## amorphous Si$_{0.53}$B$_{0.47}$O$_{1.51}$N$_{0.17}$
r2SCAN+rVV10 results
remark: a learned potential made the glass
density: 2.151 g/cm³
Young's modulus: 55.0 GPa
mean coordination of the cations: 3.51
mean bond length: 1.534 Å
formation energy: -2.57 eV/atom

## amorphous SiO$_{2}$–Bi$_{2}$O$_{3}$ (75.8 mol% SiO$_{2}$, 24.2 mol% Bi$_{2}$O$_{3}$)
r2SCAN with HSE06's shift results
remark: a learned potential made the glass
calculated Tauc gap: 4.35 eV
refractive index at 633 nm: 1.846

## amorphous Al40.5Y36La17Si6.5 oxide
r²SCAN results
remark: a learned potential made the glass
formation energy: -3.461 eV/atom

## amorphous C60Si21N14H5 at 3.025 g/cm³
r2SCAN+rVV10 results
remark: a learned potential made the glass
Young's modulus: 349 GPa
mean coordination: 3.57
mean bond length: 1.647 Å
formation energy: 0.163 eV/atom
pressure: 15 GPa

## amorphous Ge29Si21Ga8Te42
r2SCAN+rVV10 results
remark: a learned potential made the glass
density: 4.827 g/cm³
Young's modulus: 36.7 GPa
mean coordination: 3.24
mean bond length: 2.567 Å
formation energy: 0.0414 eV/atom

## amorphous S$_{63}$Ge$_{22}$Ag$_{15}$
r2SCAN with HSE06's shift results
remark: a learned potential made the glass
refractive index at 1550 nm: 2.398

## amorphous C63H22Si9N6 at 2.760 g/cm³
r2SCAN+rVV10 results
remark: a learned potential made the glass
Young's modulus: 354 GPa
mean coordination: 3.60
mean bond length: 1.580 Å
formation energy: 0.264 eV/atom
pressure: 18 GPa

## amorphous As20Ag18Se62
r2SCAN with HSE06's shift results
remark: a learned potential made the glass; this method failed a lab check: Tauc gap, between like materials
calculated Tauc gap: 0.968 eV

## amorphous Se$_{45}$Ga$_{28}$Ge$_{27}$
r2SCAN with HSE06's shift results
remark: a learned potential made the glass; this method failed a lab check: Tauc gap, between like materials
calculated Tauc gap: 1.01 eV

## amorphous ZnO–Ga$_{2}$O$_{3}$ (76.5 mol% ZnO, 23.5 mol% Ga$_{2}$O$_{3}$)
r2SCAN+rVV10 results
remark: a learned potential made the glass
density: 5.366 g/cm³
Young's modulus: 94.1 GPa
mean coordination of the cations: 4.25
mean bond length: 1.943 Å
formation energy: -1.74 eV/atom

## amorphous C$_{8}$N$_{27}$Si$_{65}$ (ρ = 2.417 g/cm³)
r2SCAN with HSE06's shift results
remark: a learned potential made the glass; this method failed a lab check: refractive index
refractive index at 633 nm: 3.370

## amorphous Sb40S50Te10
r2SCAN+rVV10 results
remark: a learned potential made the glass
density: 4.431 g/cm³
Young's modulus: 21.0 GPa
mean coordination: 2.48
mean bond length: 2.560 Å
formation energy: -0.180 eV/atom

## amorphous Hf$_{0.65}$Lu$_{0.35}$O$_{0.73}$N$_{0.73}$
r2SCAN+rVV10 results
remark: a learned potential made the glass
density: 9.956 g/cm³
Young's modulus: 159 GPa
mean coordination of the cations: 5.71
mean bond length: 2.181 Å
formation energy: -2.71 eV/atom

## amorphous Co$_{43}$Fe$_{27}$B$_{22}$Cr$_{8}$
r²SCAN results
remark: a learned potential made the glass
density: 7.721 g/cm³
mean coordination: 12.2
mean bond length: 2.432 Å
formation energy: 0.0398 eV/atom

## amorphous Si$_{0.43}$Ta$_{0.37}$La$_{0.2}$O$_{1.04}$N$_{0.7}$
a learned potential results
density: 5.772 g/cm³
number density: 71.42 atoms/nm³
mean coordination of the cations: 5.185

## amorphous Al$_{2}$O$_{3}$-HfO$_{2}$-La$_{2}$O$_{3}$ (molar ratio 63.9:31.9:4.2)
r2SCAN+rVV10 results
remark: a learned potential made the glass
density: 4.849 g/cm³
Young's modulus: 152 GPa
mean coordination of the cations: 5.04
mean bond length: 1.940 Å
formation energy: -3.36 eV/atom